According to ωB97X-D3(BJ), gaseous SiMe2F⁻ (singlet, anion of: fluorodimethylsilicon) has a zero-point energy of 2.017 eV.
At the ωB97X-D3(BJ) level, gaseous ReO2⁻ (triplet, anion of: rhenium dioxide) shows a zero-point energy of 0.134 eV.
At the ωB97X-D3(BJ) level, gaseous FeBr (name: iron monobromide) (remark: a ground state's spin is unsure) shows a zero-point energy of 0.019 eV and a vibrational frequency (harmonic) of 302 1/cm.
According to ωB97X-D3(BJ), gaseous WFCl3⁺ (doublet, cation of: trichlorofluorotungsten) has a zero-point energy of 0.178 eV, a lowest harmonic vibrational frequency of 86 1/cm and a highest harmonic frequency of 772 1/cm.